{"compound": "4-atom Ni cluster on the clean buckled-dimer Si(100)-p(2×2) surface", "system": "lowest total energy among the structures sampled, no cluster-surface reaction", "method": "r2SCAN+rVV10", "remark": "this method missed its lab check; may include a change of the surface itself; an atom lies within the surface; the lowest form lies wholly beneath the top layer; rests on an intact structure that is metastable against reacting with the surface; the flat form may be barely stable, or a saddle; the flat form isn't level", "energy gain per atom on clustering of isolated adatoms (positive if clustering is favorable) [eV]": -0.49}
{"compound": "6-atom In nucleus on an Ir(111) substrate", "system": "lowest total energy among the structures sampled, no cluster-surface reaction", "method": "DFT-PBEsol", "remark": "the same calculation in r2SCAN+rVV10 missed its lab check; a larger cell may hold a lower, longer shape", "energy gain per atom on clustering of isolated adatoms (positive if clustering is favorable) [eV]": 0.10, "adatom detachment energy (one atom, final state an isolated adatom) [eV]": 0.17, "binding energy per atom relative to free atoms (positive = bound) [eV]": 3.69, "fragmentation energy into adsorbed clusters of 4 and 2 atoms [eV]": 0.21, "fragmentation energy into adsorbed clusters of 3 and 3 atoms [eV]": 0.11}
{"compound": "2-atom In nucleus on a Rh(111) substrate", "system": "lowest total energy among the structures sampled, no cluster-surface reaction", "method": "DFT-PBEsol", "remark": "the same calculation in r2SCAN+rVV10 missed its lab check", "energy gain per atom on clustering of isolated adatoms (positive if clustering is favorable) [eV]": 0.03, "adatom detachment energy (one atom, final state an isolated adatom) [eV]": 0.06, "binding energy per atom relative to free atoms (positive = bound) [eV]": 3.73}
{"compound": "a 4-atom Re cluster on bare GaAs(110)", "system": "lowest form found, unreacted with the surface", "method": "DFT-PBEsol", "remark": "the same calculation in r2SCAN+rVV10 missed its lab check; may include a change of the surface itself; rests on an intact structure that is metastable against reacting with the surface; the flat form isn't level", "energy gain per atom on clustering of isolated adatoms (positive if clustering is favorable) [eV]": 1.65, "formation energy per atom relative to the bulk metal [eV]": 2.49, "binding energy per atom relative to free atoms (positive = bound) [eV]": 6.30, "fragmentation energy into adsorbed clusters of 2 and 2 atoms [eV]": 3.64}
{"compound": "cluster of 3 palladium atoms on the molybdenum (110) surface with half a monolayer of oxygen ordered (2×1) in threefold hollow sites", "system": "minimum-energy geometry found, adsorbate–surface reaction allowed", "method": "r2SCAN+rVV10", "remark": "this method missed its lab check; it reacts with the surface, and a lower structure may well be missing", "energy gain per atom on clustering of isolated adatoms (positive if clustering is favorable) [eV]": 0.28, "binding energy per atom relative to free atoms (positive = bound) [eV]": 4.23}
{"compound": "clean W-terminated WC(0001) surface with an adsorbed Sn_3 cluster", "system": "lowest total energy among the structures sampled, no cluster-surface reaction", "method": "r2SCAN+rVV10", "remark": "this method missed its lab check", "energy gain per atom on clustering of isolated adatoms (positive if clustering is favorable) [eV]": 0.44, "adatom detachment energy (one atom, final state an isolated adatom) [eV]": 0.70, "binding energy per atom relative to free atoms (positive = bound) [eV]": 4.64}
{"compound": "a 3-atom Al cluster on bare RuO2(110)", "system": "lowest form found, unreacted with the surface", "method": "r2SCAN+rVV10", "remark": "this method missed its lab check; rests on an intact structure that is metastable against reacting with the surface; the slab's magnetism may be an artefact", "energy gain per atom on clustering of isolated adatoms (positive if clustering is favorable) [eV]": -0.04, "adatom detachment energy (one atom, final state an isolated adatom) [eV]": -0.77, "formation energy per atom relative to the bulk metal [eV]": -1.17, "binding energy per atom relative to free atoms (positive = bound) [eV]": 4.90}
{"compound": "Mn_4 cluster on TiN(111) with F at 100% of the next-layer N sites", "system": "lowest total energy among the structures sampled, no cluster-surface reaction", "method": "r2SCAN+rVV10", "remark": "this method missed its lab check; rests on an intact structure that is metastable against reacting with the surface; an idealized termination", "energy gain per atom on clustering of isolated adatoms (positive if clustering is favorable) [eV]": 1.19, "adatom detachment energy (one atom, final state an isolated adatom) [eV]": 2.15, "binding energy per atom relative to free atoms (positive = bound) [eV]": 1.34, "fragmentation energy into adsorbed clusters of 2 and 2 atoms [eV]": 2.12}
{"compound": "a 5-atom Zn cluster on monolayer 1T-HfS2", "system": "lowest form found, unreacted with the surface", "method": "DFT-PBEsol", "remark": "the same calculation in r2SCAN+rVV10 missed its lab check", "energy gain per atom on clustering of isolated adatoms (positive if clustering is favorable) [eV]": 0.57, "adatom detachment energy (one atom, final state an isolated adatom) [eV]": 0.59, "formation energy per atom relative to the bulk metal [eV]": 0.78, "binding energy per atom relative to free atoms (positive = bound) [eV]": 0.80, "fragmentation energy into adsorbed clusters of 3 and 2 atoms [eV]": 0.61}
{"compound": "adsorbed iridium cluster of 3 atoms on clean InP(110)", "system": "minimum-energy geometry found, adsorbate–surface reaction allowed", "method": "DFT-PBEsol", "remark": "the same calculation in r2SCAN+rVV10 missed its lab check; an atom lies within the surface; it reacts with the surface, and a lower structure may well be missing", "energy gain per atom on clustering of isolated adatoms (positive if clustering is favorable) [eV]": 0.61, "formation energy per atom relative to the bulk metal [eV]": 0.47}
{"compound": "a 5-atom Co cluster on bare CoSi2(111), ending in a Si-Co-Si trilayer", "system": "lowest form found, unreacted with the surface", "method": "RPBE", "remark": "the same calculation in r2SCAN+rVV10 missed its lab check; the flat form isn't level", "energy gain per atom on clustering of isolated adatoms (positive if clustering is favorable) [eV]": -0.64, "adatom detachment energy (one atom, final state an isolated adatom) [eV]": -1.82, "formation energy per atom relative to the bulk metal [eV]": 0.12, "binding energy per atom relative to free atoms (positive = bound) [eV]": 4.23, "fragmentation energy into adsorbed clusters of 3 and 2 atoms [eV]": -0.23}
{"compound": "Bi_5 on hydroxylated monoclinic HfO2(-111) (2.3 terminal, 2.3 bridging OH per nm²)", "system": "lowest total energy among the structures sampled, no cluster-surface reaction", "method": "rev-vdW-DF2", "remark": "the same calculation in r2SCAN+rVV10 missed its lab check", "energy gain per atom on clustering of isolated adatoms (positive if clustering is favorable) [eV]": 1.51, "adatom detachment energy (one atom, final state an isolated adatom) [eV]": 1.02, "binding energy per atom relative to free atoms (positive = bound) [eV]": 2.31, "fragmentation energy into adsorbed clusters of 3 and 2 atoms [eV]": 1.47}
{"compound": "5-atom Zn nanocluster on the (101) face of α-cristobalite SiO2 carrying 2.4 Me3SiO groups/nm² and 2.4 OH groups/nm²", "system": "lowest total energy among the structures sampled, no cluster-surface reaction", "method": "r2SCAN+rVV10", "remark": "this method missed its lab check; an atom lies within the surface; includes the cost of raising sunken adatoms to the surface", "energy gain per atom on clustering of isolated adatoms (positive if clustering is favorable) [eV]": 0.25, "adatom detachment energy (one atom, final state an isolated adatom) [eV]": 0.36}
{"compound": "adsorbed Nb6 cluster on the basal plane of monolayer 1T-PtSe2", "system": "lowest total energy among the structures sampled, no cluster-surface reaction", "method": "rev-vdW-DF2", "remark": "the same calculation in r2SCAN+rVV10 missed its lab check; an atom lies within the surface; includes the cost of undoing the adatoms' reaction with the surface; a much lower form may have been missed; a larger cell may hold a lower, longer shape; includes a reaction with the surface; rests on an intact structure that is metastable against reacting with the surface; the flat form isn't level", "energy gain per atom on clustering of isolated adatoms (positive if clustering is favorable) [eV]": -1.19}
{"compound": "cluster of 3 Re atoms on a MoS2 monolayer", "system": "lowest total energy among the structures sampled, no cluster-surface reaction", "method": "rev-vdW-DF2", "remark": "the same calculation in r2SCAN+rVV10 missed its lab check; the intact adatom is only metastable; rests on an intact structure that is metastable against reacting with the surface", "energy gain per atom on clustering of isolated adatoms (positive if clustering is favorable) [eV]": 2.33}
{"compound": "3-atom Sn cluster on bare C54 TiSi2, (001) face", "system": "lowest total energy among the structures sampled, no cluster-surface reaction", "method": "DFT-PBEsol", "remark": "the same calculation in r2SCAN+rVV10 missed its lab check; rests on an intact structure that is metastable against reacting with the surface; the thin slab distorts; the surface is metastable, as it has a lower form", "energy gain per atom on clustering of isolated adatoms (positive if clustering is favorable) [eV]": -0.08, "adatom detachment energy (one atom, final state an isolated adatom) [eV]": -0.21}